Computed values

ordered Hg<sub>0.2</sub>Mg<sub>0.4</sub>Zn<sub>0.4</sub>Se<sub>0.2</sub>Te<sub>0.8</sub> in Cm, ε<sub>biax</sub> = -1% in the (010) plane
functional: r2SCAN meta-GGA
unit cell dimension a: 35.76 Å
b-axis lattice constant: 4.454 Å
lattice constant c: 7.607 Å
volumetric mass density: 5.326 g cm⁻³
mean nearest-neighbour (NN) spacing: 2.644 Å
minimum distance from Mg to its nearest neighbors: 2.544 Å

AlCo<sub>3</sub>Ni<sub>4</sub> in P2/m, in the unit cell of Co<sub>3</sub>CuNi<sub>4</sub>
functional: r2SCAN meta-GGA
net magnetic moment μ: 0.90 μB/atom